r²SCAN gives ordered In0.4Ga0.4Al0.2P [R3m] a lowest zone-center optical phonon frequency (negative if imaginary) of 44.95 cm-1, a lattice thermal conductivity (κxx + κyy + κzz)/3 at 300 K of 32.72 W/(m·K), a lattice thermal conductivity κ⊥ (normal to c) at 300 K of 37.71 W/(m·K) and an isotopically pure lattice thermal conductivity κ_pure at 300 K, averaged over x, y and z of 33.34 W/(m·K).
rMS-RPBEl gives SrZn2Y [Fm-3m] a volume per atom of 26.2 Å³ per atom.